| Crystal | Theory | Remark | E$_m$(P_Rh–V_Rh) [eV] | Migration barrier of the P interstitial or interstitialcy [eV] |
|---|---|---|---|---|
| bulk diffusion of P in Rh | RPBE | the same calculation in r2SCAN missed its lab check | 0.65 | 1.97 |